Computed values

| crystal | space group | system | theory | remark | result |
|---|---|---|---|---|---|
| rhombohedral Ba$_6$Ga$_5$N | R$\bar{3}$c | - | rev-vdW-DF2 | - | DOS near E$_F$ (about ±0.4 eV) 0.492 states/eV per atom |
| rhombohedral LiTl$_2$TiCl$_6$ | R$\bar{3}$ | - | r2SCAN | - | volume 24.4 Å^3/atom |
| HfSSe | P3m1 | neutral S interstitial, 45-atom cell, from the pure elements | optB88-vdW | doubtful: it includes the strain energy of another functional's geometry | E$_{form}$ 1.05 eV |
| Ca2RhPt3Ga4 | P-4m2 | - | r2SCAN | - | unit cell dimension a 4.237 Å; length of lattice vector c 10.31 Å |
| tetragonal LaAgGa$_2$Al | I$\bar{4}$m2 | neutral Ag self-interstitial (Ag$_\text{i}$), 25-atom simulation cell | r2SCAN-L | - | DOS near E$_F$ (about ±0.4 eV) 0.268 states/eV per atom |
| rhombohedral Co$_2$AgCu (11$\bar{2}$0) surface | R$\bar{3}$m | film 5.2 angstroms in thickness | r2SCAN | - | net magnetic moment μ 0.97 μB per atom |
| orthorhombic CdHgSTe | I2$_1$2$_1$2$_1$ | neutral Hg on the S site (Hg$_\text{S}$), 32-atom supercell, referenced to the pure elements | MACE-MPA-0 (machine-learned potential) | - | E$_{form}$ 1.61 eV |
| Heusler ZrCo$_2$Al (110) surface | - | film 6.4 angstroms in thickness | HSE12s | - | net magnetic moment μ 0.63 μB per atom |
| orthorhombic BaPd$_2$PSb | Fmmm | Se on the P site (Se$_\text{P}$), substituted fraction x = 1/6 | r2SCAN-L | doubtful: it includes the strain energy of another functional's geometry | substitutional energy -0.48 eV |
| tetragonal LuAgTe$_2$ (100) surface | P$\bar{4}$2$_1$m | film 6.9 angstroms in thickness | HSE06 | - | computed E$_g$ (direct) 2.222 eV |
| orthorhombic Ti$_2$Pt$_3$ (001) surface | Cmcm | film 6.9 angstroms in thickness | PBEsol | - | surface energy per unit area 1.76 J/m² |
| tetragonal Ti$_5$GaSb$_2$ (101) surface | I4/mcm | film 6.9 angstroms in thickness | PBEsol | - | computed band-gap energy 0.00 eV |
| triclinic Cd$_3$Zn$_3$SSe$_5$ | P1 | neutral S self-interstitial (S$_\text{i}$), 24-atom simulation cell | HSE06 | - | largest host-atom relaxation distance 1.384 Å |
| monoclinic NaAuSe$_2$ | P2$_1$/c | neutral Au-site vacancy (V$_\text{Au}$), 32-atom supercell, referenced to the pure elements | PBEsol | - | E$_{form}$ 1.80 eV |
| cubic Mn$_2$FeAs (110) surface | F$\bar{4}$3m | film 6.0 angstroms in thickness | HISS | - | DOS near E$_F$ (about ±0.2 eV) 0.228 states/eV per atom; spin polarization near the Fermi level 4.65 %; maximum spin magnetic moment on a single atom 4.040 Bohr magnetons |
| orthorhombic SnSi$_{13}$ | Imm2 | As on the Si site (As$_\text{Si}$) (site 1 of 7), substituted fraction x = 1/26 | PBEsol | - | computed highest occupied to lowest unoccupied eigenvalue gap 0.000 eV |